Simulation summary

Compound; Symmetry; Functional; Result
CrSbO₄; P2₁/c; r2SCAN+U; "2p-projected electron count per O site in the occupied bands 5.0; centre of gravity of the occupied O 2p states with respect to the top of the valence band -3.59 eV"
Cs2Ni2RhS4; Fmmm; r2SCAN+rVV10; "5p-projected electron count per Cs site in the occupied bands 6.0; mean energy of the filled cesium 5p states measured from the Fermi level -9.24 eV; 3d-projected electron count per Ni site in the occupied bands 8.7; mean energy of the filled nickel 3d states measured from the Fermi level -2.08 eV; 4d-projected electron count per Rh site in the occupied bands 8.0; mean energy of the filled rhodium 4d states measured from the Fermi level -2.61 eV"